{"formula": "amorphous In-Ga-Zn oxide (In:Ga:Zn = 4:1:1)", "case": "In atom (bonded to 5 O; 3.21 Å from the defect) at an O vacancy holding one H (charge -1; as H on metal; the missing O was bonded to 1 In and 2 Ga; nearest metals Ga at 1.6 Å, In at 1.7 Å, Ga at 2.1 Å, In at 3.5 Å and In at 3.6 Å)", "xc": "HSE06 on r2SCAN geometries", "remark": "such values missed their lab check, which had only other elements; a learned potential made the glass; it may ionize in a larger cell; metals trap two of the electrons, and in HSE06 such forms are almost never as stable as charge +1; the sign means little, as η is near 1", "¹¹⁵In quadrupolar coupling constant C_Q [MHz]": 122}
{"formula": "Si₂H₆ on C₆H₆-covered C54 TiSi₂(111) (Si-terminated, initially 1.7 C₆H₆/nm²)", "case": "1.82 nm² surface supercell", "xc": "rev-vdW-DF2", "remark": "an adsorbed state may be short-lived; it may split as it lands", "sum of net atomic Bader charges over the adsorbate [e]": -0.60, "work function change upon adsorption, ΔΦ [eV]": 0.14, "highest harmonic wavenumber of the adsorbate [1/cm]": 2128}
{"formula": "silylated SiO₂ (α-cristobalite, (101) face) with 2.4 –OSi(CH₃)₃ and 2.4 residual OH per nm²", "case": "surface Si atom (bonded to O and 2 C, and to O of the adsorbate; 1.4 Å below the adsorbate-free surface's top heavy atom) beside reacted SO2 (turned into CH3O2S (with CH3 from the slab, on Si)), adsorbed at an areal density of 0.61/nm²", "xc": "r2SCAN+rVV10", "remark": "one of several forms of this termination; other products may be lower", "silicon–oxygen bond length [Å]": 1.65, "smallest bond length d(Si–C) [Å]": 1.84, "length of the longest silicon–carbon bond [Å]": 1.85, "Si(surface)-O(adsorbate) bond distance [Å]": 1.68}
{"formula": "isolated Mn adatom on Pd(111) at an A step (square microfacet)", "xc": "transition-state theory on PBEsol", "remark": "the same calculation in r2SCAN+rVV10 missed its lab check on barriers", "terrace hopping rate per path at 25 °C [s⁻¹]": 4.6e+10, "terrace hopping rate per path at 100 °C [s⁻¹]": 1e+11}
{"formula": "reaction of HF with TaO(OH)₂–OTaO(OH)₂ (model compound for Ta₂O₅) that cleaves the Ta–O linkage in aqueous solution", "case": "no added explicit water, 1 mol L⁻¹ etchant, pathway initiated by coordination of the incoming group at the metal", "xc": "r2SCAN-D4/SMD//B3LYP-D4", "remark": "this method missed its lab check; includes the metal's uptake of water; the metal may hold too few waters; forms with a further bridge, which can be much lower, were left out", "reactant-complex free energy at 25 °C, referenced to the free reactants [kJ mol⁻¹]": -10.9, "ΔG‡(TS1) vs. separated reactants (Ta–F formation + H transfer, 25 °C) [kJ mol⁻¹]": -11.2, "Gibbs free energy change from the separated reactants to the bond-intact intermediate bearing a new non-water ligand on the metal center at 25 °C [kJ mol⁻¹]": -73.2, "ΔG(isolated reactants → transition state 2) for cleavage of the Ta–O bond at 25 °C [kJ mol⁻¹]": -5.8, "free energy of the product complex with respect to the isolated reactants at 25 °C [kJ mol⁻¹]": -21.6}
{"formula": "cyclo[CCHCHCHCHCH] adsorbed on Ru/Si-terminated CsCl-type RuSi(110) precovered with 14.4 Si per nm²", "case": "0.97 nm² surface supercell", "xc": "r2SCAN+rVV10//rev-vdW-DF2", "remark": "the same calculation in rev-vdW-DF2 missed its lab check on clean surfaces; the surface itself rearranges", "E_form using CH₄ gas and H₂ gas as references [eV]": 6.98, "ΔE_ads relative to the clean surface (positive = weaker adsorption) [eV]": -0.04}
{"formula": "the second transition state in the aqueous cleavage of the Si-N bond of SiF3-N(SiH3)2 (a cluster model of silicon nitride) by acetic acid", "case": "3 further explicit waters, etchant at 1 mol/L, associative path; at this point: H transfer", "xc": "B3LYP-D4/C-PCM", "distance between the central Si and the leaving N [Å]": 1.732, "imaginary frequency magnitude [1/cm]": 434}
{"formula": "amorphous indium gallium zinc oxide with an atomic ratio of In:Ga:Zn = 1:2:1", "case": "O atom (bonded to 2 In and 1 Ga; 2.90 Å from the defect) at an O vacancy holding one H (charge +1; as H on metal; the missing O was bonded to 1 In and 2 Ga; nearest metals Ga at 1.6 Å, Ga at 2.8 Å, In at 2.8 Å, In at 2.9 Å and Zn at 3.2 Å)", "xc": "HSE06 on r2SCAN geometries", "remark": "such values missed their lab check; a learned potential made the glass", "¹⁷O quadrupolar coupling constant C_Q [MHz]": 4.87}
{"formula": "reaction of MoOF₄ with H₂O₂ to form MoO(OOH)F₃ and HF in the gas phase", "xc": "transition-state theory with Eckart tunneling on CCSD(T)//ωB97X-D3(BJ)", "remark": "the same calculation in ωB97M-V missed its lab check on rates; its basis overbinds saddles with such heavy atoms, so the barrier is probably too low", "log10 of the high-pressure-limit rate constant (cm³ molecule⁻¹ s⁻¹) at 100 °C": -18.0, "log10 of the high-pressure-limit rate constant (cm³ molecule⁻¹ s⁻¹) at 200 °C": -17.1, "log10 of the high-pressure-limit rate constant (cm³ molecule⁻¹ s⁻¹) at 300 °C": -16.5, "log10 of the high-pressure-limit rate constant (cm³ molecule⁻¹ s⁻¹) at 400 °C": -16.0}
{"formula": "wurtzite GaN", "sg": "P6₃mc", "case": "N-site S paired with a native N interstitial (S_N–Nᵢ), ground-state configuration in each charge state", "xc": "DD-r2SCAN", "remark": "the pair may not be bound; not checked against measurements", "donor level (0/+) above Ev [eV]": 1.30, "linear pressure coefficient of ε(+1/0) − E_VBM [meV/GPa]": -2, "pressure coefficient of the depth of the (+1/0) charge transition level below the conduction band edge [meV/GPa]": 39}
{"formula": "zinc-blende ZnS(110) with one H₂S per top-layer Zn, one third dissociated to SH + H", "case": "C atom (in C2H6S; bonded to 3 H and C) of reacted EtSH (bonded to the surface, from which H2S came loose), adsorbed at an areal density of 0.82/nm²", "xc": "PBEsol ΔSCF on r2SCAN+rVV10 geometries", "remark": "its lab check passed, but had no case like this; the surface is metastable, as it has a lower form; other products may be lower", "EB(C 1s) (adsorbate-free surface E_vac = 0, calibrated to one experimental line) [eV]": 290.04}
{"formula": "Pd₂Si", "sg": "P6̄2m", "case": "interstitial Cl (Clᵢ) diffusion, the diffusing chlorine pushes a host palladium atom off its site and takes its place along the way", "xc": "PBEsol on rescaled r2SCAN geometries", "remark": "not checked against measurements; the whole cell distorts at a saddle, so it may depend much on the cell's size; the small cell strains the saddle, raising its energy; the barrier within one plane is at rougher settings; one hop wasn't confirmed by a DFT saddle, so a barrier may be higher; a lower path may have been missed", "migration energy Em within the (001) plane excluding ZPE [eV]": 2.28, "Em in the (001) plane (incl. r2SCAN ZPE) [eV]": 2.28}
{"formula": "Ru(tmm)(CO)3 adsorbed on Al-terminated RuAl(100) precovered with 16.1 H per nm²", "case": "1.61 nm² cell, tmm: trimethylenemethane", "xc": "rev-vdW-DF2", "sum of net atomic Bader charges over the adsorbate [e]": -1.44, "work function change upon adsorption, ΔΦ [eV]": -0.85, "highest harmonic wavenumber of the adsorbate [1/cm]": 3134}
{"formula": "gas-phase oxidative addition Ru(acac)2(CO) + HI → RuH(acac)2I(CO)", "case": "acac: acetylacetonate", "xc": "r2SCAN-D4//ωB97X-D3(BJ)", "remark": "the same calculation in ωB97M-V missed its lab check on activation energies", "enthalpy change at 298 K from the separated reactants to the singlet activated complex of step 1 of 2 [kJ mol⁻¹]": -35.1}
{"formula": "α-Al2O3", "sg": "R-3c", "case": "C on Al's site next to Zr on Al's site, charge -1, spin 1/2, about C1 symmetry, nucleus: O with 1 C at 1.28 Å and 3 Al at 1.90 to 2.23 Å, 1.28 Å from the atom with the most spin", "xc": "HSE", "remark": "this charge is never the stable one; the sign means little, as η is near 1", "¹⁷O quadrupole coupling constant [MHz]": -4.16, "ηQ": 0.92}
{"formula": "clean Mo(110)", "case": "C atom (bonded to 3 H and C; C-C 1.52 Å) of intact adsorbed Hf(OEt)4, adsorbed at an areal density of 0.65/nm²", "xc": "r2SCAN+rVV10", "carbon–hydrogen bond length [Å]": 1.09, "height relative to the topmost heavy atom of the surface before adsorption [Å]": 4.1}
{"formula": "amorphous SiBCN with 8% H (modelled as Si28B24N54C8H10)", "case": "reaction B-C + CH3OH → B-OCH3 + H-C of one molecule with one B-C bond, at one 1.6 Å bond picked as typical, with the attacked B bonded to 2 N and 1 C, and the leaving C to 2 B and 2 Si at angles of 92°, 118° and 121° to the bond", "xc": "r2SCAN on r2SCAN+rVV10 geometries", "remark": "the same calculation in r2SCAN+rVV10 missed its lab check on reaction energies; the glass is a bond-switching model; this glass's gap and easiest reactions may be those of defects", "reaction energy ΔE referenced to the isolated molecule and the bare glass, negative if favorable [eV]": 1.78}
{"formula": "amorphous In-Zn-O with In:Zn = 1:5", "case": "O atom (neighbours Zn at 1.94 Å (which has 5 O), Zn at 1.98 Å (5 O), Zn at 2.01 Å (4 O), In at 2.26 Å (6 O)), sample 2, generated by quenching, no defect introduced, smeared by 1 eV, energy axis anchored to the peak position measured for ZnO", "xc": "LAK with a full core hole on r2SCAN geometries", "remark": "not checked against measurements; a learned potential made the glass", "X-ray absorption cross-section σ at O K-edge peak 1 of 2 [Mb]": 0.87, "σ_peak (O K-edge, 2nd of 2 peaks) [Mb]": 0.89}
{"formula": "C at an interstitial site near the interface of nitrided SiO₂ on 4H-SiC(112̄0)", "case": "0.9 Å from interface 2 on the amorphous SiO₂ side, 1 N neighbours at q = +2, 1 H, 1 O and 2 Si neighbours at q = -2", "xc": "HISS", "remark": "one site in one model; the defect moves or rebonds away from this site; the same calculation in HSE06 missed its lab check", "thermodynamic charge-state transition energy (0/-1) measured from the valence band top of 4H-SiC [eV]": 3.18}
{"formula": "amorphous InGaZnO₄ generated with a cooling rate of 3 K/ps", "case": "12 O atoms (those within 4 Å of the defect) at an O vacancy holding one H (charge -1; as H on metal; the missing O was bonded to 1 In, 1 Ga and 1 Zn; nearest metals Zn at 1.7 Å, In at 2.0 Å, Ga at 2.6 Å, Ga at 3.4 Å and Ga at 3.6 Å)", "xc": "r²SCAN", "remark": "not checked against measurements; a learned potential made the glass; metals trap two of the electrons, and in HSE06 such forms are almost never as stable as charge +1; without the cell's charged background, about 0.2 eV higher per unit of positive charge", "mean O 1s binding energy shift in the initial-state approximation, relative to the same atoms without the defect [eV]": -0.12}
{"formula": "(101̄0)-oriented β-Si₃N₄ covered by NH₂ and NH species at respective areal densities of 4.5 and 4.5 per nm²", "case": "etch step (*N)3SiF + HF(g) → (*N)2SiF2 + *NH (HF breaking the Si-N back bond, with a neighbouring group of the surface as the proton's relay), 1.32 nm² supercell", "xc": "transition-state theory on HSE06-D3(BJ)//r2SCAN+rVV10 with a ωB97M-V cluster correction", "remark": "r2SCAN+rVV10 missed its lab check on barriers", "log10(r/s⁻¹) for barrier crossing per vacant site from the gas at 1 Torr and 250 °C": -10.2, "log10(r/s⁻¹) for barrier crossing per vacant site from the gas at 1 Torr and 600 °C": -5.0, "log10(k/s⁻¹) for barrier crossing from the adsorbed state at 25 °C": -23.5, "log10(k/s⁻¹) for barrier crossing from the adsorbed state at 250 °C": -8.0, "log10(k/s⁻¹) for barrier crossing from the adsorbed state at 600 °C": 0.2}
{"formula": "monoclinic ZrO2", "sg": "P21/c", "case": "Ga on Zr's site next to Ti on Zr's site, charge 0, spin 1/2, about C1 symmetry, nucleus: O with 1 Ti at 2.08 Å and 3 Zr at 2.19 to 2.38 Å, 2.47 Å from the atom with the most spin", "xc": "DD-PBE0 on HSE06 geometries", "remark": "a lower, rearranged state exists; the sign means little, as η is near 1", "¹⁷O quadrupole coupling constant [MHz]": -1.82}
{"formula": "amorphous indium gallium zinc oxide with an atomic ratio of In:Ga:Zn = 3:2:1", "case": "O atom (neighbours Ga at 1.91 Å (which has 5 O), In at 2.08 Å (5 O), In at 2.12 Å (6 O)), sample 3, generated by quenching, no defect introduced, smeared by 1 eV, energy axis anchored to the peak position measured for ZnO", "xc": "r2SCAN with half a core hole", "remark": "such values missed their lab check; a learned potential made the glass", "X-ray absorption onset E_onset at the O K edge (0.25 Mb criterion) [eV]": 531.53, "centroid energy of the O K-edge absorption spectrum between 528 and 548 eV [eV]": 538.87, "energy of the 1st of 3 peaks in the oxygen K-edge X-ray absorption spectrum [eV]": 533.6, "O K-edge absorption peak energy (2nd of 3 peaks) [eV]": 537.4, "photon energy at the 3rd of 3 O K-edge absorption maxima [eV]": 540.7}
{"formula": "ScAl₇N₈", "sg": "Cm", "case": "Ta interstitial (Taᵢ), chemically ordered alloy", "xc": "DD-RSH-CAM", "remark": "a lower state may be missing; not converged with the cell's size; spin-orbit coupling matters here, and is left out; less sure for a partly filled d or f shell; this method missed its lab check", "donor level (0/+) below Ec [eV]": 1.61, "acceptor level (-/0) above Ev [eV]": 5.02, "acceptor level (-/0) below Ec [eV]": 0.98}
{"formula": "Zn interstitial at the a-SiO₂/a-InGaZnO₄ interface, structural model 2", "case": "3.9 Å into the amorphous SiO2 from interface 2, bonded to 3 O at charge +2, unbonded at charge 0", "xc": "r²SCAN", "remark": "one site in one model; one charge is only metastable; not converged with the cell's size; its depth differs with its charge; the same calculation in HSE06 missed its lab check", "+2/+1 CTL referenced to the VBM of amorphous InGaZnO₄ [eV]": 3.04}
{"formula": "a-Al₂O₃/a-InGa₃Zn₂O₈ stack", "case": "Al atom (bonded to 3 O at 1.74 to 1.77 Å and 1 N at 1.81 Å; bonded to the added N; 0.3 Å into the amorphous InGa3Zn2O8 from the interface) at an O vacancy with added NH (charge 0; 0.6 Å into the amorphous Al2O3 from the interface) in a stack", "xc": "PBEsol ΔSCF on HSE06 geometries", "remark": "atoms' shifts narrowly missed their lab check; one small model of the interface; includes a wider rearrangement of the stack; the frozen core made Al's shifts 12% off in test molecules", "Al 2p CLS vs. the same atom with the defect absent [eV]": -0.28, "initial-state Al 2p binding energy shift relative to the same atom in the defect-free structure [eV]": -0.25, "final-state relaxation contribution to the Al 2p BE shift vs. the same atom with no defect [eV]": -0.03}
{"formula": "W(110) whose terrace holds 3.5 Br atoms per nm²", "case": "etch step *WBr4 + *Br → WBr5(g) (the W is an adatom, and takes Br from the terrace), surface unit cell of 1.13 nm²", "xc": "r2SCAN+rVV10", "remark": "not checked against measurements; a higher saddle may lie on the way; other bonds change too; the open-shell product is less sure; the saddle may be that of another motion", "overall barrier including desorption (largest rise from any state to a later one) [eV]": 7.24}
{"formula": "monoclinic Ga₂O₃", "case": "Ga-site Fe paired with Ga-site Mg (FeGa–MgGa), charge -1, spin 5/2, on the Ga site with 6 O at a mean 2.00 Å and the Ga site with 6 O at a mean 2.00 Å, about C1 symmetry, nucleus: Ga with 4 O at 1.81 to 1.87 Å, 3.26 Å from the atom with the most spin", "xc": "HSE", "⁶⁹Ga nuclear quadrupole coupling eQV_zz/h [MHz]": -17.6, "ηQ": 0.79, "site spin magnetisation (Voronoi-cell integration) [electrons]": 0.009, "integrated s spin density inside the atomic PAW sphere [electrons]": 0.003, "integrated p spin density inside the atomic PAW sphere [electrons]": 0.005, "Nd↑ − Nd↓ in the atom's PAW sphere [electrons]": 0.004}
{"formula": "single Re adatom on hydroxylated monoclinic HfO2(-111), with 2.3 terminal OH and 2.3 bridging OH per nm²", "case": "surface reaction allowed", "xc": "r2SCAN+rVV10", "remark": "this method missed its lab check; may include a change of the surface itself; it reacts with the surface, and a lower structure may well be missing", "binding energy relative to the free atom (positive = bound) [eV]": 2.01}
{"formula": "non-crystalline GeSe₂", "case": "one H2 molecule, site of lowest insertion energy in one supercell, nearest atom of the unperturbed glass 3.45 Å from its center, tightest contact H–Se 3.25 Å", "xc": "r2SCAN on r2SCAN+rVV10 geometries", "remark": "not checked against measurements; a learned potential made the glass", "solution energy (relative to the free gas, negative if bound) [eV]": -0.03}
{"formula": "polar Pca2₁ phase of ZrO₂ with 6.25 cat.% Y and 3.12 cat.% Mo", "case": "σ = 0, Zr₂₉Y₂MoO₆₄ SQS (one configuration), monodomain, direction 1 = longest axis, direction 3 = +P defined from the fluorite structure", "xc": "GGA-PBEsol", "remark": "not checked against measurements", "elastic constant C44 [GPa]": 78, "elastic constant C55 [GPa]": 78, "elastic constant C66 [GPa]": 113}
{"formula": "gas-phase abstraction MoH2(EtCp)2 + H → MoH2(cyclo[C(CH2CH2)CHCHCHCH])(EtCp) + H2", "xc": "ωB97X-D3(BJ)", "internuclear separation of the reacting C–H bond in the first reactant [Å]": 1.10, "MBO(C–H) for the reacting bond in the first reactant": 0.97, "Mo partial charge in the first reactant (Hirshfeld scheme) [e]": 0.35, "Hirshfeld charge q(C) at the first reactant's reaction site [e]": -0.12}